| Compound | Symmetry | Method | Result |
|---|---|---|---|
| tetragonal W3Al4 | I4/mmm, No. 139 | r²SCAN | elastic modulus C33 288.8 GPa; elastic modulus C44 146.1 GPa; polycrystalline Poisson's ratio ν (Hill average) 0.288 |
| Hf2Nb2Al3 | P6/mmm | GGA-PBEsol | elastic modulus C33 229.7 GPa; elastic modulus C44 54.07 GPa; polycrystalline Poisson's ratio ν (Hill average) 0.272; longitudinal acoustic velocity (polycrystalline average) 5.331 km s⁻¹; transverse wave speed cT in a polycrystalline solid 2.983 km s⁻¹; elastic Debye temperature θD 380.4 K |
| tetragonal BaHf2As2 | I4/mmm, No. 139 | GGA-PBEsol | elastic modulus C33 86.31 GPa; elastic modulus C44 38.86 GPa; Drude plasma energy ħω_p averaged over directions 3.949 eV; intraband plasma energy for polarisation parallel to the basal plane 4.112 eV; Drude ħω_p (c-axis component) 3.600 eV; directionally averaged resistivity–mean free path product 14.38 10⁻¹⁶ Ω m² |
| hexagonal Hf4ZnGaC2 | P-6m2, No. 187 | GGA-PBEsol | elastic modulus C33 241.5 GPa; elastic modulus C44 60.48 GPa; polycrystalline Poisson's ratio ν (Hill average) 0.255; longitudinal acoustic velocity (polycrystalline average) 4.691 km s⁻¹; transverse wave speed cT in a polycrystalline solid 2.690 km s⁻¹; elastic Debye temperature θD 353.5 K |
| rhombohedral Ag2TiCl6 | R-3, No. 148 | GGA-PBEsol | elastic modulus C33 39.33 GPa; elastic modulus C44 7.33 GPa; polycrystalline Poisson's ratio ν (Hill average) 0.327; longitudinal acoustic velocity (polycrystalline average) 2.648 km s⁻¹; transverse wave speed cT in a polycrystalline solid 1.344 km s⁻¹; elastic Debye temperature θD 158.3 K |
| tetragonal Li2TlPO4 | I-42m, No. 121 | GGA-PBEsol | elastic modulus C33 93.10 GPa; elastic modulus C44 3.09 GPa; polycrystalline Poisson's ratio ν (Hill average) 0.411 |
| hexagonal Ta2NbN3 | P-62c, No. 190 | GGA-PBEsol | elastic modulus C33 687.1 GPa; elastic modulus C44 196.7 GPa; polycrystalline Poisson's ratio ν (Hill average) 0.251; longitudinal acoustic velocity (polycrystalline average) 6.844 km s⁻¹; transverse wave speed cT in a polycrystalline solid 3.945 km s⁻¹; elastic Debye temperature θD 582.4 K |
| hexagonal Rh3Ga | P63/mmc, No. 194 | HSE | elastic modulus C33 450.8 GPa; elastic modulus C44 39.59 GPa; polycrystalline Poisson's ratio ν (Hill average) 0.383; longitudinal acoustic velocity (polycrystalline average) 5.329 km s⁻¹; transverse wave speed cT in a polycrystalline solid 2.322 km s⁻¹; elastic Debye temperature θD 326.9 K |
| BeAg2Br4 | I-42m | GFN1-xTB (tight binding) | elastic modulus C33 30.25 GPa; elastic modulus C44 5.94 GPa; highest Gamma-point phonon wavenumber of the calculated cell 522.7 1/cm; polycrystalline Poisson's ratio ν (Hill average) 0.391; longitudinal acoustic velocity (polycrystalline average) 2.369 km s⁻¹; transverse wave speed cT in a polycrystalline solid 1.001 km s⁻¹ |
| tetragonal NbW5Ta2 | I4/mmm, No. 139 | GGA-PBEsol | elastic modulus C33 463.7 GPa; elastic modulus C44 102.3 GPa; polycrystalline Poisson's ratio ν (Hill average) 0.318; longitudinal acoustic velocity (polycrystalline average) 4.957 km s⁻¹; transverse wave speed cT in a polycrystalline solid 2.562 km s⁻¹; elastic Debye temperature θD 337.0 K |
| Ti2PtS3Se3 | P3m1 | HSE06+D3(BJ) | elastic modulus C33 53.25 GPa; elastic modulus C44 24.75 GPa; polycrystalline Poisson's ratio ν (Hill average) 0.218 |
| tetragonal BaSrCa2Sb2O | I4mm, No. 107 | PBEsol0 | elastic modulus C33 70.87 GPa; elastic modulus C44 25.43 GPa; polycrystalline Poisson's ratio ν (Hill average) 0.224; longitudinal acoustic velocity (polycrystalline average) 4.328 km s⁻¹; transverse wave speed cT in a polycrystalline solid 2.581 km s⁻¹; elastic Debye temperature θD 279.2 K |
| tetragonal Nb2NiAl8 | P4/mmm, No. 123 | GGA-PBEsol | elastic modulus C33 195.9 GPa; elastic modulus C44 78.92 GPa; polycrystalline Poisson's ratio ν (Hill average) 0.269; longitudinal acoustic velocity (polycrystalline average) 7.003 km s⁻¹; transverse wave speed cT in a polycrystalline solid 3.939 km s⁻¹; elastic Debye temperature θD 524.7 K |
| rhombohedral YScO3 | R3c, No. 161 | GGA-PBEsol | elastic modulus C33 187.3 GPa; elastic modulus C44 75.82 GPa; polycrystalline Poisson's ratio ν (Hill average) 0.294; longitudinal acoustic velocity (polycrystalline average) 7.322 km s⁻¹; transverse wave speed cT in a polycrystalline solid 3.952 km s⁻¹; elastic Debye temperature θD 563.4 K |
| tetragonal Zr2PdAg3In2 | P-4m2, No. 115 | GGA-PBEsol | elastic modulus C33 139.4 GPa; elastic modulus C44 73.17 GPa; polycrystalline Poisson's ratio ν (Hill average) 0.386; longitudinal acoustic velocity (polycrystalline average) 4.254 km s⁻¹; transverse wave speed cT in a polycrystalline solid 1.835 km s⁻¹; elastic Debye temperature θD 233.8 K |
| tetragonal Ga3B4P7 | I-4m2, No. 119 | GGA-PBEsol | elastic modulus C33 242.9 GPa; elastic modulus C44 106.0 GPa; polycrystalline Poisson's ratio ν (Hill average) 0.205; HV (empirical estimate) 13.71 GPa; longitudinal acoustic velocity (polycrystalline average) 8.086 km s⁻¹; transverse wave speed cT in a polycrystalline solid 4.923 km s⁻¹ |
| trigonal Hf3Se2Te4 | P-3m1, No. 164 | rVV10 | elastic modulus C33 42.56 GPa; elastic modulus C44 12.54 GPa; polycrystalline Poisson's ratio ν (Hill average) 0.234 |
| rhombohedral Zr2VMo | R-3m, No. 166 | GGA-PBEsol | elastic modulus C33 185.4 GPa; elastic modulus C44 41.02 GPa; largest on-site spin moment 1.944 μ_B; polycrystalline Poisson's ratio ν (Hill average) 0.376; longitudinal acoustic velocity (polycrystalline average) 4.942 km s⁻¹; transverse wave speed cT in a polycrystalline solid 2.206 km s⁻¹ |
| tetragonal BaPdInAl2 | I4mm, No. 107 | GGA-PBEsol | elastic modulus C33 93.66 GPa; elastic modulus C44 35.58 GPa; Drude plasma energy ħω_p averaged over directions 4.749 eV; intraband plasma energy for polarisation parallel to the basal plane 5.022 eV; Drude ħω_p (c-axis component) 4.150 eV; directionally averaged resistivity–mean free path product 14.16 10⁻¹⁶ Ω m² |
| hexagonal TaAs | P-6m2, No. 187 | GGA-PBEsol | elastic modulus C33 379.5 GPa; elastic modulus C44 195.9 GPa; polycrystalline Poisson's ratio ν (Hill average) 0.248; longitudinal acoustic velocity (polycrystalline average) 5.238 km s⁻¹; transverse wave speed cT in a polycrystalline solid 3.033 km s⁻¹; elastic Debye temperature θD 389.3 K |
| Sn3S3Se2Te | P3m1 | rVV10 | elastic modulus C33 32.44 GPa; elastic modulus C44 8.16 GPa; polycrystalline Poisson's ratio ν (Hill average) 0.309 |
| tetragonal IrNiSi | P42/mmc, No. 131 | LDA | elastic modulus C33 414.0 GPa; elastic modulus C44 67.41 GPa; polycrystalline Poisson's ratio ν (Hill average) 0.348; longitudinal acoustic velocity (polycrystalline average) 5.527 km s⁻¹; transverse wave speed cT in a polycrystalline solid 2.667 km s⁻¹; elastic Debye temperature θD 376.8 K |
| MgHfBi | P4/nmm | GGA-PBEsol | elastic modulus C33 135.9 GPa; elastic modulus C44 24.66 GPa; polycrystalline Poisson's ratio ν (Hill average) 0.281; longitudinal acoustic velocity (polycrystalline average) 3.466 km s⁻¹; transverse wave speed cT in a polycrystalline solid 1.911 km s⁻¹; elastic Debye temperature θD 221.6 K |
| tetragonal Ti2Pt2Au2InAl | P-4m2, No. 115 | GGA-PBEsol | elastic modulus C33 183.7 GPa; elastic modulus C44 42.87 GPa; polycrystalline Poisson's ratio ν (Hill average) 0.411; longitudinal acoustic velocity (polycrystalline average) 3.963 km s⁻¹; transverse wave speed cT in a polycrystalline solid 1.544 km s⁻¹; elastic Debye temperature θD 205.4 K |